Calculated properties

* monoclinic IGZO (InGaZnO4) (P2/m, #10), complex formed by H at an interstitial site and F at an interstitial site, Ga and Zn ordered in rows, charge +1, spin 1/2, about C1 symmetry, nucleus: In with 6 O at 2.15 to 2.26 Å, 3.16 Å from the atom with the most spin: PBEsol on HSE06 geometries (remark: a lower, rearranged state exists) e²Qq/h of ¹¹⁵In 200 MHz, N↑ − N↓ in the atom's Voronoi cell -0.001 electrons
* Si2Cl6 on am-SiO2 with a surface Si-CH3 concentration of 4.1×10¹⁴ cm⁻², coverage 0.69 per nm², intact: RPBE-D3//r2SCAN+rVV10 (remark: not checked against measurements; one small patch, and a learned potential made the glass) binding energy to the surface (negative if bound) -0.54 eV